[PBEsol+SOC] TiPtAg in I4mm: calculated VBM–CBM gap = 0.00 eV
[HISS+SOC] ZrRuCoP₂ in I4̄m2: calculated VBM–CBM gap = 0.00 eV
[HSE06] Pb2GeSeTe2 in Imm2: calculated VBM–CBM gap = 0.95 eV
[LDA] BaSrAsI in R3m, +0.8% biaxial strain in the (11-20) plane: calculated VBM–CBM gap = 1.08 eV
[GW (G₀W₀@r2SCAN)] BaTiF6 in R-3m: calculated VBM–CBM gap = 8.52 eV
[HSE06] RbNaAuBi in Ama2: calculated VBM–CBM gap = 1.13 eV
[HSE06] Mg2Cd2ZnS5 in Imm2: calculated VBM–CBM gap = 3.10 eV
[TM] Sr2AuIn3 in Cm: calculated VBM–CBM gap = 0.00 eV
[MS-B86bl] In₆PAs₅ in C222: calculated VBM–CBM gap = 0.00 eV
[HSE06] CaMgZnAl in F4̄3m, at a pressure of 3 GPa: calculated VBM–CBM gap = 0.00 eV
[HSE06] Ba₅Se₄Te in I4/m: calculated VBM–CBM gap = 2.66 eV
[PBEsol] CsNa₂Bi in Pmmn: calculated VBM–CBM gap = 0.00 eV